Calculated properties

PET-OMat-S (machine-learned potential) predicts that LiTmNiSn [F-43m] has an incompressibility of 85 GPa.
r2SCAN predicts that orthorhombic Cd₃Be₂Se₄Te [Imm2, no. 44] has an incompressibility of 52 GPa.